Calculated properties

* junction between InxGa1−xSb (x = 0.25) and AlxGa1−xSb (x = 0.3125) on In0.125Al0.875Sb(001): HSE06+SOC conduction band lineup (Al0.3125Ga0.6875Sb measured from In0.25Ga0.75Sb) 0.344 eV, valence band lineup (In0.25Ga0.75Sb measured from Al0.3125Ga0.6875Sb) 0.116 eV, theoretical band gap Eg of In0.25Ga0.75Sb 0.323 eV, theoretical band gap Eg of Al0.3125Ga0.6875Sb 0.782 eV
* junction between InP and InxAl1−xAs (x = 0.1875) on InP(001): HSE06+SOC conduction band lineup (In0.1875Al0.8125As measured from InP) 0.479 eV, valence band lineup (InP measured from In0.1875Al0.8125As) -0.110 eV, theoretical band gap Eg of InP 1.38 eV, theoretical band gap Eg of In0.1875Al0.8125As 1.75 eV
* Si0.5625Ge0.3125Sn0.125/Si0.46875Ge0.53125 on Si(001): HSE06+SOC conduction band lineup (Si0.46875Ge0.53125 measured from Si0.5625Ge0.3125Sn0.125) 0.0990 eV, valence band lineup (Si0.5625Ge0.3125Sn0.125 measured from Si0.46875Ge0.53125) 0.212 eV, theoretical band gap Eg of Si0.5625Ge0.3125Sn0.125 0.448 eV, theoretical band gap Eg of Si0.46875Ge0.53125 0.758 eV
* junction between Al0.25Ga0.75As0.6875P0.3125 and GaAs1−xPx (x = 0.875) on GaAs(001): HSE06+SOC conduction band lineup (GaAs0.125P0.875 measured from Al0.25Ga0.75As0.6875P0.3125) -0.241 eV, valence band lineup (Al0.25Ga0.75As0.6875P0.3125 measured from GaAs0.125P0.875) -7.93e-05 eV, theoretical band gap Eg of Al0.25Ga0.75As0.6875P0.3125 1.86 eV, theoretical band gap Eg of GaAs0.125P0.875 1.61 eV